Computed values

MgGeN2 (magnesium germanium nitride) in R-3m, rhombohedral, (11-20) surface plane, thickness t = 8.9 Å | HSE06@PBE | electron affinity 3.48 eV
Zr2TaC2N in I4/mmm, tetragonal, substitutional Sn impurity at the Zr site, 1 out of 10 | GGA-PBEsol | density of states within about 0.4 eV of the Fermi level 0.285 states/eV per atom